Simulation summary

cubic Dy2O3, scandium substitutional on dysprosium (Sc_Dy), Wyckoff 8a site, 6-fold coordinated by O, mean neighbour distance 2.28 Å; DD-RSH-CAM (remark: this charge state isn't settled); distance between Sc and its nearest neighbor O in the +2 charge state 2.02 Å; scandium displacement from the lattice site in the +2 charge state 0.18 Å